{"formula": "alpha-Al₂O₃", "sg": "R-3c, no. 167", "case": "H substituting for O, charge -2, 1 unpaired electron, H relaxed off the site, like an interstitial beside a vacancy, no free-carrier scattering, 1e20 defects/cm³", "xc": "r2SCAN + T-matrix and Boltzmann transport", "remark": "this method missed its lab check on dopants that give free carriers; the defect's scattering is probably a little low; leaves out scattering by the defect's spin or reorientation", "in-plane (⊥ c) lattice thermal conductivity at 300 K [W/m-K]": 25.5, "lattice thermal conductivity along the c axis at 300 K [W/m-K]": 25.3}
{"formula": "beta-Ga₂O₃", "sg": "C2/m, no. 12", "case": "S substituting for O, threefold (two octahedral Ga neighbors) O site, charge +2, S relaxed off the site, no free-carrier scattering, 1e20 defects/cm³, averaged over directions", "xc": "r2SCAN + T-matrix and Boltzmann transport", "remark": "this method missed its lab check on dopants that give free carriers; the defect's scattering is probably a little low", "κ_L (300 K, defect IFC perturbation only) [W/m-K]": 14.8}
{"formula": "4H-SiC", "case": "interstitial Zn atom, 4H polytype, neutral, 1e20 defects/cm³", "xc": "PBEsol (partly with r2SCAN force constants) + T-matrix and Boltzmann transport", "remark": "the same calculation in r2SCAN missed its lab check; from a small supercell, whose images affect the defect strongly", "in-plane (⊥ c) lattice thermal conductivity at 300 K [W/m-K]": 152, "lattice thermal conductivity along the c axis at 300 K [W/m-K]": 134}
{"formula": "rutile GeO₂", "case": "W substituting for Ge, charge +1, 1 unpaired electron, no free-carrier scattering, 1e20 defects/cm³, averaged over directions", "xc": "r2SCAN + T-matrix and Boltzmann transport", "remark": "this method missed its lab check on dopants that give free carriers; the defect's scattering is probably a little low; leaves out scattering by the defect's spin or reorientation", "phonon thermal conductivity at 300 K with mean free paths limited to 20 nm by boundary scattering [W/m-K]": 13.4, "phonon thermal conductivity at 300 K with mean free paths limited to 100 nm by boundary scattering [W/m-K]": 22.2, "phonon thermal conductivity at 300 K with mean free paths limited to 1000 nm by boundary scattering [W/m-K]": 32.3}